DFT results

Compound  Space group  System  experiment  Method  Remark  Result
orthorhombic Cd2Zn3O5  Imm2, orthorhombic  Ag incorporated on the Cd sublattice (Ag_Cd), 1-in-6 replacement  Cd0.4Zn0.6O (alloy, wurtzite, P63mc): optical gap = 2.95 eV (direct, electrodeposited polycrystalline film, optical transmission)  AK13  -  calculated widest band gap in the vicinity of the Fermi level 0.862 eV; calculated E_LUMO − E_HOMO 0.139 eV
VFe2Pt3  -  (110)-oriented slab, thickness ≈ 8 Å, indexed as {110} in the underlying tetragonal cell, Mn substituted for the outermost Fe  -  r2SCAN meta-GGA  doubtful  magnetization M 1.4 μB/atom